First-principles data

Formula	Symmetry	System	Theory	Volume occupied by a single inserted I atom [Å^3]	I-induced change in net cell magnetic moment (one atom added) [μ_B]
Ti₆GaC	R3̄	Iᵢ	r2SCAN meta-GGA	28.3	-4.2